Simulation summary

Calculations on In2SnSe3 in P-3m1 with r2SCAN+rVV10 yield a K0 of 58 GPa.
Calculations on ZnIn3As3Te in R3m with r2SCAN+rVV10 yield a K0 of 57 GPa.
Calculations on WTe2I in Pmmn with r2SCAN+rVV10 yield a K0 of 34 GPa.
Calculations on Hg2Zn3Se5 in P21 with r2SCAN+rVV10 yield a K0 of 61 GPa.
Calculations on tristrontium tungstate (Sr3WO6) in P21/c with r2SCAN+U yield a K0 of 101 GPa.
With r2SCAN, we obtain for FePt3Be2 in P4/mmm a K0 of 224 GPa.
With r2SCAN+U, we obtain for Cr12O17 in C2 a K0 of 208 GPa.
With r2SCAN+U, we obtain for Na4CaFe3(PO4)4 in P2/m a K0 of 96 GPa.
Calculations on Te7S in P3221 with r2SCAN+rVV10 yield a K0 of 21 GPa.
With PBEsol, we obtain for CaSc4B4ON2 in P-3m1 a K0 of 175 GPa.
Calculations on BaSn2TeSe2 in P-3m1 with r2SCAN+rVV10 yield a K0 of 47 GPa.
Calculations on Ge4Te3Se in P63mc with r2SCAN+rVV10 yield a K0 of 29 GPa.
With r2SCAN, we obtain for Ca7Sn2Bi2 in R-3m a K0 of 31 GPa.
With r2SCAN+rVV10, we obtain for InGe2As in Pmn21 a K0 of 63 GPa.
With r2SCAN, we obtain for ScZrFe4 in F-43m a K0 of 131 GPa.
Calculations on Mg3Ga2Al2B8 in P-3m1 with r2SCAN yield a K0 of 138 GPa.
Calculations on Y3Zn2Al2Ge4As in P2/m with r2SCAN yield a K0 of 81 GPa.
With r2SCAN+U, we obtain for beryllium chromate (BeCrO4) in I-4 a K0 of 12 GPa.
With r2SCAN+rVV10, we obtain for SnPo in R3m a K0 of 33 GPa.
Calculations on SiBC2 in F-43m with r2SCAN yield a K0 of 127 GPa.
Calculations on Mg3Hf2N4 in R-3m with r2SCAN yield a K0 of 149 GPa.
Calculations on WBO3 in C2/c with r2SCAN+U yield a K0 of 245 GPa.
With PBEsol, we obtain for RuBe2Al4 in Cmmm a K0 of 130 GPa.
With r2SCAN+rVV10, we obtain for Cs3RbSiTe4 in P-43n (without spin polarization) a K0 of 14 GPa.